Calculated properties

At the DFT-r2SCAN level, PdCuPSeS (Cmc2$_{1}$, no. 36) (lattice fixed to that of PdCuAsSeS) shows a mean distance to the nearest neighbour of 2.280 Å and a mean distance from the P site to its 4 nearest neighbours of 2.374 Å.
At the DFT-PBEsol level, BaInVF6 (P3m1) (spins 120° spiral) shows a mean distance to the nearest neighbour of 2.119 Å.
At the DFT-HSE06 level, Ba$_{2}$Zn$_{2}$PSbO (Cm, no. 8) (lattice fixed to that of Ba$_{2}$Zn$_{2}$PAsO) shows a mean distance to the nearest neighbour of 2.386 Å and a mean distance from the Sb site to its 3 nearest neighbours of 2.664 Å.
At the DFT-r2SCAN level, Sr2IrPtSi2 (P-4m2) (+3.6% shear strain between [100] and [001]) shows a mean distance to the nearest neighbour of 2.676 Å, a shortest distance from Sr to its first shell of neighbours of 3.186 Å and a longest distance from Sr to its first shell of neighbours of 3.456 Å.
According to DFT-r2SCAN, Mg$_{4}$SnSe$_{5}$ (R$\bar{3}$m, no. 166) (+3.38% shear deformation between [0001] and [11$\bar{2}$0]) has a mean distance to the nearest neighbour of 2.732 Å, a shortest distance from Sn to its first shell of neighbours of 2.950 Å and a longest distance from Sn to its first shell of neighbours of 3.019 Å.
At the DFT-r2SCAN level, X2-Y$_{2}$SiO$_{5}$ (+2% biaxial strain parallel to (001), zero out-of-plane strain) shows a mean distance to the nearest neighbour of 1.859 Å, a shortest distance from Y to its first shell of neighbours of 2.223 Å and a longest distance from Y to its first shell of neighbours of 2.660 Å.
According to DFT-PBEsol, Ni$_{3}$O (P6$_{3}$22, no. 182) (lattice fixed to that of Ni$_{3}$N) has a mean distance to the nearest neighbour of 1.894 Å and a mean distance from the O site to its 6 nearest neighbours of 1.894 Å.
According to DFT-r2SCAN, HfZr$_{3}$Co$_{4}$Pd$_{4}$In$_{4}$ (P$\bar{4}$3m, no. 215) (lattice fixed to that of HfZr$_{3}$Co$_{4}$Ni$_{4}$In$_{4}$) has a mean distance to the nearest neighbour of 2.716 Å and a mean distance from the Pd site to its 8 nearest neighbours of 2.724 Å.
According to DFT-r2SCAN, MnNi6Hg (P-6m2) (on the lattice of MnNi6Zn) has a mean distance to the nearest neighbour of 2.445 Å and a mean distance from the Hg site to its 12 nearest neighbours of 2.534 Å.
According to DFT-r2SCAN, SiP2 (Pa-3) (on the lattice of GeP2) has a mean distance to the nearest neighbour of 2.288 Å and a mean distance from the Si site to its 6 nearest neighbours of 2.512 Å.
At the DFT-r2SCAN level, SiPtGe (Pnma, no. 62) (lattice fixed to that of SiCoGe) shows a mean distance to the nearest neighbour of 2.318 Å and a mean distance from the Pt site to its 9 nearest neighbours of 2.552 Å.
At the DFT-HSE06 level, Li$_{10}$Zn$_{4}$O$_{9}$ (P4$_{2}$/nmc, no. 137) (+1.5% biaxial strain parallel to (001), zero out-of-plane strain) shows a mean distance to the nearest neighbour of 1.940 Å, a shortest distance from Zn to its first shell of neighbours of 1.989 Å and a longest distance from Zn to its first shell of neighbours of 2.021 Å.